Computed values

According to HSE, Mg on the B site in h-boron nitride (#194) (at the measured lattice, charge +1, spin 1, about C3v symmetry, nucleus: B with 3 N at 1.44 to 1.45 Å, 3.82 Å from the atom with the most spin, mean of 3 alike) (remark: in a test radical the isotropic part was over 25% off the all-electron value) has a smallest-magnitude principal value of the ¹¹B hyperfine tensor of -0.34 MHz, a ¹¹B principal hyperfine component A2 (intermediate in magnitude) of -0.91 MHz, a largest-magnitude principal value of A(¹¹B) of -1.28 MHz and a core spin-polarisation contribution to the ¹¹B Fermi contact term of 0.12 MHz.

According to RPBE//rev-vdW-DF2, c-[C(CHO)CHCHCHCH]* + O* → c-[C(CO)CHCHCHCH]* + OH* on Rh(100) has an energy barrier measured from the isolated adsorbed reactants of 0.91 eV.

According to r²SCAN+rVV10, the reaction BCl3(g) → BCl2* + Cl* (dissociative adsorption; BCl2 goes to the Ge rest atom and Cl to the Ge adatom) at an adatom and the nearest rest atom (bare Ge and bare Ge) on clean Ge(111)-2×2 adatom surface (1.66 nm² cell) (remark: this method missed its lab check on barriers) has an activation barrier relative to the adsorbed state of 0.41 eV, a relative energy of the transition state (zero = separated reactants) of -0.60 eV and an Ea,rev of 0.38 eV.

At the HISS level, Cl on C's site next to interstitial H in 4H-SiC (P63mc) (on the quasi-cubic site of C, net spin 0 μB at charge +2 and 1 μB at charge +1) (remark: from an extrapolated curve; such barriers missed their lab check, and real ones can be far lower) shows a classical hole capture barrier at charge +1 from the configuration coordinate diagram of 1.66 eV.

At the HSE06 ΔSCF level, an In atom (bonded to 3 O at 2.00 to 2.27 Å and 1 N at 2.09 Å; bonded to the added N; 0.1 Å into the amorphous SiO2 from the interface) at an O vacancy with added N (charge -1; 1.3 Å into the amorphous InGaZnO4 from the interface) in a stack of a-SiO2 on a-InGaZnO4 (remark: atoms' shifts narrowly missed their lab check; one small model of the interface) shows a ΔEB(In 3d) relative to the same atom in the defect-free system of -0.55 eV.

At the ωB97M-V/C-PCM//B3LYP-D4 level, OH⁻-mediated Si–N bond breaking in the SiF3-N(SiH3)2 cluster model of silicon nitride in water (6 further explicit waters, etchant at 1 mol/L, an alternative to the lowest path found, associative path) (remark: this method missed its lab check; rough, as a constrained structure stands in for a saddle; ωB97M-V's Si-N barriers are far below those from measured etch rates) shows a free energy of activation ΔG_act (25 °C, max. rise from reactants or any prior minimum) of 82.9 kJ/mol.

According to r²SCAN+rVV10, the band of the rock of NH2 bonded to two Mo (mixed with the twist of NH2 bonded to two Mo; the higher in wavenumber of 2 such; one mode per cell) at the reacting site after the step NH3 → NH2* + H* (NH3 dissociates at a bond to H) on O/Mo(110) (2×1), 0.5 ML in threefold hollow sites (1.1 nm² cell) (remark: not checked against measurements; the product may have lower forms) has an infrared intensity per cell for polarization perpendicular to the surface of 0.0 km/mol.

According to LC-ωPBE, an unsaturated bond on a Si atom bonded to three C atoms, close to the interface of SiO2 on 4H-SiC(1-100) (0.2 Å into the 4H-SiC from interface 1, total charge 0, reaction: Si• + H2O → Si-OH + H) (remark: one path at one site in one model; not checked against measurements) has an EIS relative to neutral DB + H2O(g) of -0.17 eV and a TS energy referenced to the separated reactants, neutral dangling bond and gas-phase H2O of 1.28 eV.

At the HSE06-D3(BJ)//r²SCAN+rVV10 level, the reaction O-Sn(iPr)(NMe2)2* + H2O → O-Sn(iPr)(NMe2)(OH)* + HNMe2 (co-reactant's ligand exchange; following O-H* + Sn(iPr)(NMe2)3 → O-Sn(iPr)(NMe2)2* + HNMe2; the grafted Sn is bonded to one O of the surface) on hydroxylated rutile SnO2(110) with 4.7 on-top OH and 4.7 bridging OH per square nanometre (1.29 nm² cell) (remark: r2SCAN+rVV10 missed its lab check on barriers; a lower path may exist; other bonds change too; sensitive to the slab's thickness) shows a reverse barrier from the adsorbed products of 0.70 eV and an energetic span δE, max(Ej − Ei) with state j after state i, desorption included of 0.63 eV.

At the RPBE//rev-vdW-DF2 level, the reaction ZrCpCl3* + Al(CH3)3* → Al(CH3)3Cl* + ZrCpCl2* on Al-terminated D023-ZrAl3(110) (remark: this method puts whole depositions too far uphill) shows a reaction energy at infinite separation of the adsorbed species of -0.24 eV.

At the rev-vdW-DF2 level, 1,3-dimethylimidazol-2-ylidene adsorbed on TiN(111), with a full layer of O in the places of the next N, and H on one O in three (coverage 1.08 per nm², reacted: C5H9N2 (with H from the surface, unbound)) (remark: an idealized termination) shows a shortest C-H bond length between adsorbate and surface of 1.08 Å.

According to DD-RSH-CAM, Be on the Al site in AlIn3As4 (#215) (an ordered alloy) (remark: this method missed its lab check) has a maximum stable charge state of 0.00 e and a lowest stable charge state of -1 e.

At the ωB97X-D3(BJ) level, the gas-phase silylation CrO2Cl2 + SiHCl3 → CrO2(SiCl3)Cl + HCl shows a length of the new hydrogen–chlorine bond in the second reaction product of 1.28 Å and a BO_Mayer(H–Cl) of the new bond in product 2 of 0.99.

At the G0W0@ωB97X-D3(BJ)//ωB97X-D3(BJ) level, gaseous In(C5Me5)Me2 (name: dimethyl(pentamethylcyclopentadienyl)indium) shows a binding energy of occupied level 1, counted from the highest, with levels of like energy grouped of 7.3 eV.

According to ωB97X-D3(BJ), the reactant complex of the gas-phase protolysis TaH3Cp2 + CH3C(O)OH → TaH2(CH3C(O)O)Cp2 + H2 (singlet) has a H–H distance (bond formed in the reaction) of 1.55 Å and a Mayer bond index for the H-H bond formed by the reaction of 0.10.

At the r²SCAN ΔSCF on r²SCAN+rVV10 geometries level, a Ru atom (bonded to 7 C, and to Ta of the surface) of intact adsorbed Ru(EtCp)2 on clean c-TaN(100) with a distorted structure (coverage 0.65 per nm²) (remark: its lab check passed, but had no case like this; the thin slab distorts; the surface is metastable, as it has a lower form; a lower magnetic state wasn't used; partly dissociated, with a bond stretched by over 18%; the slab is probably too thin, so it may be 0.4 eV off; its calibration, in a metal, may not carry over; a bond of the surface opens; less sure for a transition metal in a compound) shows a Ru 3d5/2 core-level binding energy relative to EF (calibrated against one experimental peak) of 279.54 eV.

According to harmonic transition-state theory on RPBE//rev-vdW-DF2, the reaction SiH2I2* → SiH2I* + I* on Si-terminated TaSi2(10-12) precovered with 7.9 Br per nm² (1.53 nm² cell) (remark: the surface itself rearranges; an adsorbed state may be short-lived; it may split as it lands; the layer has a lower arrangement that the search missed; the layer rearranges into a higher form than its reference, and a lower one may exist; may include a further rebuilding of the surface; only an estimate, as no saddle converged; the reactant is unbound in this method, so this means little) has a base-10 logarithm of the forward reaction rate constant in s⁻¹ at 200 °C of -27.4, a base-10 logarithm of the forward reaction rate constant in s⁻¹ at 300 °C of -20.5 and a base-10 logarithm of the forward reaction rate constant in s⁻¹ at 400 °C of -15.7.

At the ωB97M-V/C-PCM//B3LYP-D4 level, the aqueous cleavage of the Si-N bond of SiF3-NHSi(NH2)3 (a cluster model of silicon nitride) by water (helped by H3PO4) (3 further explicit waters, etchant at 1 mol/L, associative path) (remark: this method missed its lab check; the change with temperature is unreliable; ωB97M-V's Si-N barriers are far below those from measured etch rates) shows a decadic logarithm of the Eyring–Polanyi rate per bond in s⁻¹ at 80 °C with etchant at 1 mol dm⁻³ of 8.6 and a decadic logarithm of the Eyring–Polanyi rate per bond in s⁻¹ at 160 °C with etchant at 1 mol dm⁻³ of 7.6.

At the r²SCAN on HSE06 geometries level, a W–vacancy defect pair (W_In–V_Ga) in IGZO (#10) (Ga and Zn ordered in rows, charge -1, spin 1/2, on the In site with 6 O at a mean 2.19 Å, about C1 symmetry, nucleus: O with 1 W at 1.98 Å, 1 Zn at 2.08 Å and 2 In at 2.22 to 2.23 Å, 1.98 Å from the atom with the most spin) (remark: sensitive to the k-mesh) shows a ¹⁷O quadrupolar coupling constant CQ of 1.30 MHz and a spin-up minus spin-down electron count in the atom's Voronoi cell of 0.050 electrons.

At the r²SCAN+rVV10 level, Pbcn-Hf0.5Zr0.5O2 containing 12.5 at.% Ta (cation basis) and 6.25 at.% N (anion basis) (stress-free, one quasi-random Hf14Zr14Ta4O60N4 cell) (remark: not checked against measurements) shows a shortest axis of the pseudocubic unit cell of 4.944 Å, an intermediate pseudocubic lattice constant of 5.175 Å and a longest pseudocubic lattice parameter of 5.663 Å.

At the rev-vdW-DF2 level, CH3* on Al/Sc-terminated Al3Sc(111) precovered with 5.2 I*/nm² (1.16 nm² cell) (remark: this method missed its lab check on clean surfaces) shows an adsorption energy, with more negative values meaning stronger binding of -1.88 eV and an E_ads − E_ads(clean surface), positive if weaker of 0.29 eV.

According to transition-state theory with Eckart tunneling on CCSD(T)//ωB97X-D3(BJ), the gas-phase abstraction reaction of SiHCl3 with GeH3 to give SiHCl2 and GeH3Cl (remark: this method's rates of abstraction were about tenfold off measurements; its basis overbinds saddles with such heavy atoms, so the barrier is probably too low) has a log10 rate constant (cm3 molecule-1 s-1, 100 °C, high-P limit) of -26.2, a log10 rate constant (cm3 molecule-1 s-1, 200 °C, high-P limit) of -23.3, a log10 rate constant (cm3 molecule-1 s-1, 300 °C, high-P limit) of -21.4 and a log10 rate constant (cm3 molecule-1 s-1, 400 °C, high-P limit) of -20.0.

According to r²SCAN, an N vacancy with added 2 H near the interface of Si3N4 on the polar faces of GaN (1.4 Å into the GaN from interface 1, the Ga face, (0001), of GaN against Si3N4) (remark: one site in one model; the passivant doesn't stay bonded at the defect; its depth differs with its charge; not checked against measurements) has an energy change upon passivation, with atoms supplied by or released as H2 molecules and the Fermi energy at the center of the GaN bandgap (negative when exothermic) of -0.11 eV.

At the r²SCAN level, a Ge–C defect pair (Ge_C–C_i) in carbon (#227) (charge -2, Cs symmetry, local vibrational mode: the 2nd highest of 5 found about its light atoms) (remark: the defect has a further local mode, which wasn't calculated) shows a proportion of the vibrational mode's kinetic energy localised on the carbon of the defect of 0.58, an E_kin(atom)/E_kin(mode) for one C at 1.38 Å from the defect C of 0.21, an E_kin(atom)/E_kin(mode) for one C at 1.37 Å from the defect C of 0.15, an E_kin(atom)/E_kin(mode) for one C at 1.33 Å from the defect C of 0.04 and a tilt of the defect C atom's oscillation direction away from ⟨111⟩ of 10 °.

According to HSE, a Zn–vacancy defect pair (Zn_Ga–V_Ga) in gallium nitride (charge -1, spin 3/2, about C1 symmetry, nucleus: N with 3 Ga at 1.93 Å, 3.54 Å from the atom with the most spin) has an a_iso(¹⁴N) of 12.1 MHz, a dipolar hyperfine coupling T of ¹⁴N (A∥ = A_iso + 2T) of 12.3 MHz, a quadrupolar coupling constant CQ for nitrogen-14 of 3.92 MHz, an EFG asymmetry parameter η of 0.03, a spin-up minus spin-down electron count in the atom's Voronoi cell of 0.809 electrons and a PAW-sphere s spin population of the atom of 0.023 electrons.

At the r²SCAN level, an O atom (bonded to 3 Ga at 1.80 to 2.07 Å) in gallium zinc oxide (amorphous, 2 Ga per 1 Zn) (defect-free, quenched sample 5) (remark: such values missed their lab check; a learned potential made the glass; the sign means little, as η is near 1) shows a ¹⁷O quadrupole coupling C_Q (eQV_zz/h) of 5.83 MHz and an EFG asymmetry parameter η of 0.91.

At the harmonic transition-state theory on r²SCAN+rVV10//rev-vdW-DF2 level, the reaction Ni(tmeda)Cl2* + Al* → Ni(tmeda)Cl* + AlCl* on Al-terminated Ni2Al3(10-11) (tmeda: tetramethylethylenediamine) (remark: the same calculation in rev-vdW-DF2 missed its lab check on barriers; the barrier may be too low, as DFT didn't follow the whole path) shows a log10 of the forward rate constant in site⁻¹ s⁻¹ at 200 °C and unit coverages of 5.0, a log10 of the forward rate constant in site⁻¹ s⁻¹ at 300 °C and unit coverages of 6.4, a log10 of the forward rate constant in site⁻¹ s⁻¹ at 400 °C and unit coverages of 7.4 and a log10 kb (s⁻¹ per site, unit coverages) at 300 °C of 3.4.

According to HSE, a Pd interstitial defect in θ-alumina (in the lowest form on its migration path) (remark: a rival form or path lies close; not checked against measurements) has a relaxation volume of the defect with charge +2, electron chemical potential at the VBM of 15.0 Å³ and a relaxation volume at charge +2, Fermi level at the bottom of the conduction band of 29.5 Å³.

At the r²SCAN+rVV10 level, an N atom (in C6H16HfN2; bonded to 2 C and Hf, and to Zr of the surface) of the adsorbed product of the step O-H* + O-Hf(NEtMe)3* → (O)2Hf(NEtMe)2* + HNEtMe (earlier: Hf(NEtMe)4 binds at O-H and loses NEtMe as HNEtMe) on hydroxylated monoclinic ZrO2(-111), with 4.5 bridging OH per nm² (coverage 0.75 per nm²) (remark: the product may have lower forms) shows a min. N-C bond distance of 1.47 Å, a max. N-C bond distance of 1.48 Å, a length of the N–Hf bond of 2.21 Å, a length of the N-Zr bond to the substrate of 2.42 Å and a height above the topmost non-hydrogen atom of the adsorbate-free surface of 1.1 Å.

At the r²SCAN level, B trapped at a vacancy of Si in titanium disilicide (#63) (the lowest of the inequivalent Si sites, B next to 2 Si and 6 Ti, including the vacancy's formation, B taken from B2H6 with release of H2, removed Si referred to the pure element) (remark: not checked against measurements) shows a solution energy E_sol excluding zero-point energy of 0.45 eV and a solution energy E_sol including zero-point energy of 0.09 eV.

At the rev-vdW-DF2 level, the dissociation of adsorbed HCN into adsorbed CN and H on the Al/Ru-terminated RuAl(110) surface shows a d(C–H) at the transition state for the bond being cleaved of 1.40 Å, a ν‡ (magnitude of the imaginary frequency, fixed slab) of 602 cm⁻¹, a Q_ads^TS (Bader, net) of -0.99 e and an E_ZPE(TS) − E_ZPE(IS) of -0.16 eV.

At the B3LYP-D4/C-PCM level, the intermediate species in Si–O bond rupture through attack of OH⁻ on Si(OH)3-OSi(OH)2F (a molecular model of SiO2) in aqueous medium (3 further explicit waters, etchant at 1 mol/L, associative path; at this point: adduct) shows an interatomic distance r(Si-O) for the bond to the departing group of 1.755 Å.